Computed values

At the DFT (r2SCAN) level, W2NbTaSe8 [Pm, no. 6] shows a volume of 21.1 Å³ per atom.
At the HSE06@PBE level, SnSi3O8 [C2/m] shows a calculated smallest direct gap of 5.366 eV.
According to PBE+D3(BJ), SbNbCl8 [C2/m] (at 1 GPa) has a calculated band gap of 0.00 eV.
According to GFN1-xTB (tight binding), BN [P-6m2, no. 187] (started as WC type) has a density of states within about 0.2 eV of the Fermi level of 0.332 states/eV per atom, a mean Fermi velocity of 4.943 10⁵ m/s and an energy relative to the P-6m2 structure of 2371 meV/atom.
At the TPSS level, TiHfSiGe [Pm, no. 6] shows a volume of 16.5 Å³ per atom.
According to hybrid DFT (HSE06), MnCsAs [P4/nmm, no. 129] has a net moment of 0.02 μB per atom.
At the DFT-PBE level, Hf3PbBa2O9 [P4/mmm, no. 123] (+1.5% biaxial strain in the (110) plane, other dimensions held) (remark: doubtful) shows a hole mass (harmonic mean over directions) of 1.671 m_e.
At the CHGNet 0.3.0 (machine-learned potential) level, V4FeCuO12 [P-1, no. 2] (+0.5% uniaxial strain along [100]) shows an energy relative to the unstrained cell of 0.036 meV/atom and a uniaxial stress, positive in tension of 0.184 GPa.